According to DFT (r2SCAN), Al₆CoNiPt₂ in P3m1, No. 156 has a N(E) within ~0.2 eV of EF of 0.337 states/eV per atom.